Simulation summary

Crystal; System; Theory; Remark; Log10 of the net rate per site in s⁻¹, ignoring competing reactions (150 °C); Log10 of the net rate per site in s⁻¹, ignoring competing reactions (250 °C); Log10 of the net rate per site in s⁻¹, ignoring competing reactions (350 °C)
amorphous HfO₂ with 6.7 OH/nm²; "reaction Hf(NMe2)4 → HfC8H24N4(H)* (in which the surface's O-H bond parts, with what it took from the surface in brackets; Hf(NMe2)4 = tetrakis(dimethylamido)hafnium) at a full inhibitor layer of dichlorodimethylsilane (bound by SiMe2Cl2 + H* → SiC2H6Cl* + HCl; 3.3 per nm²), less one molecule per cell,, 10 Pa gas pressure, 1.19 nm² cell"; transition-state theory on HSE06-D3(BJ)//r²SCAN+rVV10; "not checked against measurements; a product has no bond to the surface, and might desorb; one patch of a glass that a learned potential made; the product can fall back, so it assumes a further step that takes 1 s; with estimated vibrations"; -15.7; -16.7; -17.3